Simulation summary

tetragonal Al₂SiO₅ (No. 141) (temperature: 600) was studied in Boltzmann equation in PET-MAD, on a structure that the potential relaxed and DFT didn't, where its mean lattice thermal conductivity κ_L at 600 K (BTE, machine learning potential) equals 8.40 W/(m·K), its lattice contribution to the thermal conductivity at 600 K, maximum over all directions (Boltzmann transport, machine-learnt potential) equals 10.32 W/(m·K), its smallest principal value of the MLIP-based BTE lattice thermal conductivity tensor at 600 K equals 4.56 W/(m·K), its lattice thermal conductivity anisotropy ratio κ_max/κ_min at 600 K (BTE, machine-learned potential) equals 2.26, its Tr(κ_L)/3 of the isotope-pure crystal at 600 K from the phonon Boltzmann equation with an ML interatomic potential equals 8.41 W/(m·K) and its average fractional linewidth Γ/ω at T = 600 K from the phonon BTE with an ML potential equals 4.15 %.